First-principles data

formula, symmetry, case, method, work function Φ [eV]
WTa2Zr2C5 (100), "C2/m, #12", thickness t = 4.6 Å, r2SCAN, 4.71